{"compound": "Pd2Au3In", "space_group": "Fddd", "system": "neutral In vacancy, 36-atom cell", "method": "GGA-PBEsol", "DOS near EF (about ±0.4 eV) [states/eV per atom]": 0.356}
{"compound": "Ca2Cu3Ga2", "space_group": "C2/m", "method": "r2SCAN+SOC", "DOS near EF (about ±0.4 eV) [states/eV per atom]": 0.426}